Calculated properties

1. Ga3BAs4 in I-42m, tetragonal: G0W0 from r2SCAN (with r2SCAN's spin-orbit coupling added) calculated spin-orbit-corrected G0W0 minimum direct gap 1.67 eV, calculated offset of the smallest direct gap above the band gap in G0W0 with SOC 0.03 eV
2. film of TaB2(0001) on hexagonal GaN(0001)A, fit 2: r2SCAN+rVV10 with HSE06 band edges (remark: this method failed a lab check: a barrier's change between two metals on one substrate) electron Schottky barrier 1.04 eV, hole Schottky barrier 2.16 eV
3. Td-WTe2/ML PtSe2 junction: r2SCAN+rVV10 rigid work of separation 0.257 J/m2, vertical separation dz at the interface 3.41 Å, work function Φ of the contact 4.69 eV, vacuum level shift on adding the 2D layer 0.200 eV
4. B1 ZrC, partner: SrTiO3(001): r²SCAN r²SCAN work of adhesion Wad with SrTiO3(001) 1.03 J/m2
5. film of PtSn(10-10) on BaZrO3(100): r2SCAN+rVV10 minimum atom–atom distance between film and substrate 2.23 Å, interfacial dipole 1.35 eV
6. Sb2Te3(0001)/CsS(101): r2SCAN+rVV10 with HSE06 band edges valence band offset (Sb2Te3 relative to CsS) 0.0359 eV, conduction band offset (Sb2Te3 relative to CsS) -2.46 eV
7. film of SnTe(100) on Cd2GeAs4(001): r2SCAN+rVV10 work of separation 0.380 J/m2, minimum atom–atom distance between film and substrate 2.83 Å, interfacial dipole -0.225 eV
8. HfVCr in Imma, orthorhombic: r²SCAN ΔHf 0.03 eV per atom
9. film of Au(100) on MgS(100): r2SCAN+rVV10 with HSE06 band edges (remark: this method failed a lab check: a barrier's change between two metals on one substrate) electron Schottky barrier 2.00 eV, hole Schottky barrier 1.83 eV
10. BeO(0001)B/ilmenite-type CaSnO3(0001), fit 2: r2SCAN+rVV10 with HSE06 band edges valence band offset (BeO relative to CaSnO3) -0.791 eV, conduction band offset (BeO relative to CaSnO3) 4.00 eV
11. film of Li2Te(111) on hexagonal CdS(10-10): r2SCAN+rVV10 work of separation 0.453 J/m2, minimum atom–atom distance between film and substrate 2.37 Å, interfacial dipole -1.78 eV
12. V2O5(001)/Al2TiO5(010): r2SCAN+rVV10 with HSE06 band edges valence band offset (V2O5 relative to Al2TiO5) -1.45 eV, conduction band offset (V2O5 relative to Al2TiO5) -3.34 eV
13. NaBr(110)/AlInAs2(112) [zincblende (110)], fit 3: r2SCAN+rVV10 with HSE06 band edges valence band offset (NaBr relative to AlInAs2) -2.95 eV, conduction band offset (NaBr relative to AlInAs2) 0.985 eV
14. VN(110)/Ni(001) interface: r2SCAN+rVV10 work of separation 3.94 J/m2, work of adhesion (limited to the metal's work of cohesion) 3.94 J/m2, contact angle 69.4 °, film–substrate separation 1.69 Å
15. I41/amd Mo2N(001) on Pnma SrHfO3(010): r2SCAN+rVV10 with HSE06 band edges (remark: this method failed a lab check: a barrier's change between two metals on one substrate) electron Schottky barrier 1.72 eV, hole Schottky barrier 4.02 eV
16. film of RuAl(110) on B6P(10-11), fit 2: r2SCAN+rVV10 with HSE06 band edges (remark: this method failed a lab check: a barrier's change between two metals on one substrate) electron Schottky barrier 1.50 eV, hole Schottky barrier 1.70 eV
17. film of CaO(100) on Ca4P2O(001): r2SCAN+rVV10 work of separation 0.633 J/m2, minimum atom–atom distance between film and substrate 2.40 Å, interfacial dipole -1.01 eV
18. film of Cu(110) on MoO3(100): r2SCAN+rVV10 minimum atom–atom distance between film and substrate 1.85 Å, interfacial dipole -2.17 eV
19. Nb3N2 in P63/mmc, hexagonal: r2SCAN+rVV10 ΔHf -1.07 eV per atom
20. Pm-3m ScAl3(111) on P-3m1 MgBr2(0001): r2SCAN+rVV10 minimum atom–atom distance between film and substrate 3.60 Å, interfacial dipole 0.417 eV
21. film of cubic PbTiO3(100) on ZnTe(100): r2SCAN+rVV10 minimum atom–atom distance between film and substrate 2.01 Å
22. film of TaSi2(10-10) on CaS(100), fit 2: r2SCAN+rVV10 (remark: this method failed a lab check: work of separation) work of separation 1.33 J/m2
23. TlInTeO6 in P321, trigonal: r²SCAN volume per atom 12.9 Å³ per atom
24. film of V(100) on Ge(100): r2SCAN+rVV10 minimum atom–atom distance between film and substrate 2.40 Å, interfacial dipole -0.650 eV